{"formula": "amorphous GeSe2", "case": "reaction Se-Se + HF → Se-F + H-Se of one molecule with one Se-Se bond, at one 2.36 Å bond picked as typical, with the attacked Se bonded to 1 Se and 1 Ge, and the leaving Se to 1 Ge and 1 Se at an angle of 98° to the bond, in the product", "xc": "r2SCAN+rVV10", "remark": "a learned potential made the glass; the attacked bond doesn't fully break", "Bader charge of the attacked Se [e]": 0.17, "Bader charge of the leaving Se [e]": -0.11, "Bader charge of the molecule's F [e]": -0.69, "Bader charge of the transferred H [e]": 0.00}